First-principles data

Compound, Symmetry, Theory, Computed bandgap [eV], observed
BaSr₂Eu₂Cl₁₀, I4/mmm, HSE, 3.65, -
Ba₆Hf₅S₁₆, I4/mmm, HSE, 1.34, -
Fe₃Al, Immm, r²SCAN, 0.00, "Fe3Al (Fm-3m): band gap 0 eV (metallic, no gap)"
Pd13Zn3, Amm2, r²SCAN, 0.00, -
BaAgSbSe3, P21/m, HSE, 1.30, -
Li2MnP4O12, Pnma, r2SCAN+U, 4.65, -
AgMn2SnSe4, I-42m, HSE, 0.00, -
Tl2CeAs2O6, C2/m, r2SCAN+rVV10, 0.88, -